First-principles data

amorphous Ga38Zn34Ge28 oxide by r²SCAN+rVV10 (remark: a learned potential made the glass) → mass per unit volume 4.946 g/cc, Young's modulus of elasticity 83.6 GPa, mean number of nearest neighbours around a cation 4.38, bond length averaged over all bonds 1.892 Å, formation energy -1.79 eV per atom
a-(Al<sub>2</sub>O<sub>3</sub>)<sub>0.323</sub>(Ta<sub>2</sub>O<sub>5</sub>)<sub>0.29</sub>(SiO<sub>2</sub>)<sub>0.387</sub> by a learned potential → density (d) 4.432 g/cc, atomic density (N) 69.55 atoms/nm³, mean cation co-ordination number 4.58
a-ZnO–Ga<sub>2</sub>O<sub>3</sub>–In<sub>2</sub>O<sub>3</sub> (75 mol% ZnO, 17.5 mol% Ga<sub>2</sub>O<sub>3</sub>, 7.5 mol% In<sub>2</sub>O<sub>3</sub>) by r2SCAN meta-GGA (remark: a learned potential made the glass) → low-frequency dielectric constant 13.3
a-(ZnO)<sub>0.798</sub>(WO<sub>3</sub>)<sub>0.138</sub>(In<sub>2</sub>O<sub>3</sub>)<sub>0.064</sub> by r2SCAN meta-GGA (remark: a learned potential made the glass) → low-frequency dielectric constant 15.5
a-SnO<sub>2</sub>–ZnO (62 mol% SnO<sub>2</sub>, 38 mol% ZnO) by r²SCAN+rVV10 (remark: a learned potential made the glass) → mass per unit volume 6.298 g/cc, Young's modulus of elasticity 109 GPa, mean number of nearest neighbours around a cation 5.36, bond length averaged over all bonds 2.048 Å, formation energy -1.70 eV per atom
a-(In<sub>2</sub>O<sub>3</sub>)<sub>0.274</sub>(SnO<sub>2</sub>)<sub>0.51</sub>(ZrO<sub>2</sub>)<sub>0.217</sub> by r²SCAN with HSE06's shift (remark: a learned potential made the glass) → refractive index (633 nm) 2.093
amorphous Si73Al27 oxynitride with 44% N by r2SCAN meta-GGA (remark: a learned potential made the glass) → low-frequency dielectric constant 7.45
amorphous Sn–Si–In–Zn–O (16.7 at.% Sn, 7.6 at.% Si, 6.5 at.% In, 5.4 at.% Zn and 63.8 at.% O) by r²SCAN+rVV10 (remark: a learned potential made the glass) → mass per unit volume 5.588 g/cc, Young's modulus of elasticity 100 GPa, mean number of nearest neighbours around a cation 5.13, bond length averaged over all bonds 1.996 Å, formation energy -1.99 eV per atom
a-(TiO<sub>2</sub>)<sub>0.953</sub>(Al<sub>2</sub>O<sub>3</sub>)<sub>0.047</sub> by r²SCAN+rVV10 (remark: a learned potential made the glass) → mass per unit volume 3.930 g/cc, Young's modulus of elasticity 133 GPa, mean number of nearest neighbours around a cation 5.67, bond length averaged over all bonds 1.937 Å, formation energy -3.28 eV per atom
a-Si<sub>53</sub>N<sub>31</sub>H<sub>16</sub> (2.322 g/cc) by r²SCAN+rVV10 (remark: a learned potential made the glass) → Young's modulus of elasticity 122 GPa, average coordination number 3.62, bond length averaged over all bonds 1.975 Å, formation energy -0.453 eV per atom, pressure -2.1 GPa
a-(Bi<sub>2</sub>O<sub>3</sub>)<sub>0.504</sub>(WO<sub>3</sub>)<sub>0.496</sub> by r²SCAN with HSE06's shift (remark: a learned potential made the glass) → calculated Tauc-plot optical bandgap 3.49 eV, refractive index (633 nm) 2.139
a-(Y<sub>2</sub>O<sub>3</sub>)<sub>0.372</sub>(ZrO<sub>2</sub>)<sub>0.423</sub>(Lu<sub>2</sub>O<sub>3</sub>)<sub>0.088</sub>(TiO<sub>2</sub>)<sub>0.117</sub> by r2SCAN meta-GGA (remark: a learned potential made the glass) → low-frequency dielectric constant 19.3